crystal & theory & remark & result \\
\hline
a-ZrTa (atomic ratio Zr:Ta = 67:33) & r2SCAN & a learned potential made the glass & density 9.269 g/cm³; mean coordination 12.4; mean bond length 3.138 Å; formation energy 0.175 eV/atom \\
melt-quenched amorphous Si–O–N (38.8 at.% Si, 28.1 at.% O and 33 at.% N) & r²SCAN+rVV10 & a learned potential made the glass & density 2.890 g/cm³; Young's modulus 190 GPa; mean coordination of the cations 4.01; mean bond length 1.700 Å; formation energy -1.84 eV/atom \\
melt-quenched amorphous Al19.8Hf11Zr5.9O63.4 & r²SCAN+rVV10 & a learned potential made the glass & density 5.791 g/cm³; Young's modulus 147 GPa; mean coordination of the cations 5.44; mean bond length 1.973 Å; formation energy -3.45 eV/atom \\
amorphous Sn55Ga22In12Si11 oxide & r²SCAN+rVV10 & a learned potential made the glass & density 5.951 g/cm³; Young's modulus 126 GPa; mean coordination of the cations 5.38; mean bond length 2.009 Å; formation energy -1.93 eV/atom \\
melt-quenched amorphous Hf20.7Ge10.3Si2.3O66.7 & r²SCAN+rVV10 & a learned potential made the glass & density 7.242 g/cm³; Young's modulus 117 GPa; mean coordination of the cations 5.62; mean bond length 2.009 Å; formation energy -3.03 eV/atom \\
melt-quenched amorphous Zn29.9In10.1Al6O54 & r²SCAN+rVV10 & a learned potential made the glass & density 5.528 g/cm³; Young's modulus 96.6 GPa; mean coordination of the cations 4.41; mean bond length 1.998 Å; formation energy -1.84 eV/atom \\
amorphous Hf94Al6 oxide & r²SCAN+rVV10 & a learned potential made the glass & density 9.232 g/cm³; Young's modulus 159 GPa; mean coordination of the cations 6.38; mean bond length 2.098 Å; formation energy -3.70 eV/atom \\
a-LaNiP (atomic ratio La:Ni:P = 50:44:6) & r2SCAN & a learned potential made the glass & density 6.881 g/cm³; mean coordination 11.2; mean bond length 3.176 Å; formation energy -0.363 eV/atom \\
melt-quenched amorphous In24.1Sn11.5Zn2.7O61.8 & r²SCAN+rVV10 & a learned potential made the glass & density 6.762 g/cm³; Young's modulus 123 GPa; mean coordination of the cations 5.68; mean bond length 2.125 Å; formation energy -1.77 eV/atom \\
melt-quenched amorphous Ta18Al10.9Hf3.2O67.8 & r²SCAN+rVV10 & a learned potential made the glass & density 6.645 g/cm³; Young's modulus 109 GPa; mean coordination of the cations 5.25; mean bond length 1.925 Å; formation energy -3.14 eV/atom \\
melt-quenched amorphous Sn18.6Hf9Ga6.9O65.5 & r²SCAN+rVV10 & a learned potential made the glass & density 7.090 g/cm³; Young's modulus 124 GPa; mean coordination of the cations 5.77; mean bond length 2.051 Å; formation energy -2.30 eV/atom \\
a-FeTaB (atomic ratio Fe:Ta:B = 70:6:24) & r2SCAN & a learned potential made the glass & density 8.199 g/cm³; mean coordination 12.0; mean bond length 2.469 Å; formation energy 0.00859 eV/atom \\
amorphous In41Zn40Hf19 oxide & r²SCAN+rVV10 & a learned potential made the glass & density 7.057 g/cm³; Young's modulus 108 GPa; mean coordination of the cations 5.19; mean bond length 2.086 Å; formation energy -2.15 eV/atom \\
melt-quenched amorphous Ta22.6Ga8.4O69 & r²SCAN+rVV10 & a learned potential made the glass & density 7.034 g/cm³; Young's modulus 91.5 GPa; mean coordination of the cations 5.35; mean bond length 1.947 Å; formation energy -2.79 eV/atom \\
melt-quenched amorphous GeTeS (atomic ratio Ge:Te:S = 30:15:55) & r²SCAN+rVV10 & a learned potential made the glass & density 3.306 g/cm³; Young's modulus 16.3 GPa; mean coordination 2.60; mean bond length 2.306 Å; formation energy -0.223 eV/atom \\
melt-quenched amorphous Sn24.4Ga7.5Zn3.9O64.1 & r²SCAN+rVV10 & a learned potential made the glass & density 6.375 g/cm³; Young's modulus 130 GPa; mean coordination of the cations 5.51; mean bond length 2.035 Å; formation energy -1.77 eV/atom \\
amorphous As26Se43S31 & r²SCAN+rVV10 & a learned potential made the glass & density 3.706 g/cm³; Young's modulus 13.5 GPa; mean coordination 2.26; mean bond length 2.327 Å; formation energy 0.00850 eV/atom \\
melt-quenched amorphous Hf18Ti11.3Sr6O64.7 & r²SCAN+rVV10 & a learned potential made the glass & density 6.863 g/cm³; Young's modulus 109 GPa; mean coordination of the cations 6.28; mean bond length 2.157 Å; formation energy -3.57 eV/atom \\
melt-quenched amorphous AsSbSe (atomic ratio As:Sb:Se = 27:13:60) & r²SCAN+rVV10 & a learned potential made the glass & density 4.684 g/cm³; Young's modulus 14.9 GPa; mean coordination 2.46; mean bond length 2.500 Å; formation energy -0.0809 eV/atom \\
melt-quenched amorphous Hf24.1Ta4.6Si3.9O67.4 & r²SCAN+rVV10 & a learned potential made the glass & density 8.394 g/cm³; Young's modulus 134 GPa; mean coordination of the cations 5.98; mean bond length 2.044 Å; formation energy -3.52 eV/atom \\
melt-quenched amorphous Ta19Zr8.3Si1.8Ba1.5O69.3 & r²SCAN+rVV10 & a learned potential made the glass & density 6.658 g/cm³; Young's modulus 89.5 GPa; mean coordination of the cations 5.81; mean bond length 2.050 Å; formation energy -3.19 eV/atom \\
amorphous Sb35Ge15Se50 & r²SCAN+rVV10 & a learned potential made the glass & density 5.188 g/cm³; Young's modulus 23.2 GPa; mean coordination 2.75; mean bond length 2.612 Å; formation energy -0.125 eV/atom \\
a-FeSiB (atomic ratio Fe:Si:B = 78:10:12) & r2SCAN & a learned potential made the glass & density 7.117 g/cm³; mean coordination 12.2; mean bond length 2.516 Å; formation energy -0.00511 eV/atom \\
melt-quenched amorphous Al33.6Y6.4O60 & r²SCAN+rVV10 & a learned potential made the glass & density 3.599 g/cm³; Young's modulus 148 GPa; mean coordination of the cations 4.84; mean bond length 1.919 Å; formation energy -3.34 eV/atom \\
melt-quenched amorphous Si26.2P6.1O67.7 & r²SCAN+rVV10 & a learned potential made the glass & density 2.301 g/cm³; Young's modulus 62.7 GPa; mean coordination of the cations 4.03; mean bond length 1.610 Å; formation energy -2.81 eV/atom \\
amorphous Si81Al12Zr7 oxynitride with 66% N & r²SCAN+rVV10 & a learned potential made the glass & density 3.145 g/cm³; Young's modulus 187 GPa; mean coordination of the cations 4.14; mean bond length 1.773 Å; formation energy -1.71 eV/atom \\
melt-quenched amorphous Si–Sr–Y–Al–O–N (24.5 at.% Si, 8.2 at.% Sr, 3.5 at.% Y, 2.7 at.% Al, 50.8 at.% O and 10.4 at.% N) & r²SCAN+rVV10 & a learned potential made the glass & density 3.304 g/cm³; Young's modulus 83.9 GPa; mean coordination of the cations 4.82; mean bond length 2.033 Å; formation energy -2.83 eV/atom \\
amorphous La51Si49 oxide & a learned potential & - & density 4.608 g/cm³; number density 67.69 atoms/nm³; mean coordination of the cations 5.71 \\
melt-quenched amorphous Ta16.3Nb10.9Ba2.4O70.4 & r²SCAN+rVV10 & a learned potential made the glass & density 6.220 g/cm³; Young's modulus 80.5 GPa; mean coordination of the cations 5.90; mean bond length 2.068 Å; formation energy -3.00 eV/atom \\
amorphous Si84Mg10P6 oxide & r²SCAN+rVV10 & a learned potential made the glass & density 2.316 g/cm³; Young's modulus 63.9 GPa; mean coordination of the cations 4.05; mean bond length 1.662 Å; formation energy -2.91 eV/atom \\
Co0.66B0.24P0.1 glass & r2SCAN & a learned potential made the glass & density 7.805 g/cm³; mean coordination 11.6; mean bond length 2.360 Å; formation energy -0.0780 eV/atom \\
amorphous B54Si46 oxynitride with 25% N & r²SCAN+rVV10 & a learned potential made the glass & density 2.164 g/cm³; Young's modulus 67.1 GPa; mean coordination of the cations 3.41; mean bond length 1.536 Å; formation energy -2.22 eV/atom \\